r2SCAN+SOC run on Ti4CoPt3Si4 [Pm], neutral Ti-on-Pt antisite (site 3 of 3), 24-atom cell, from the pure elements (remark: doubtful: it includes the strain energy of another functional's geometry) finished: formation energy = 1.43 eV
SevenNet-0 (machine-learned potential) run on Ni5AgTe8 [I-4m2, tetragonal], neutral Te vacancy defect (VTe) (next to 1 Ag and 3 Ni), 28-site supercell, all Δμ = 0 relative to the elemental phases finished: formation energy = 0.60 eV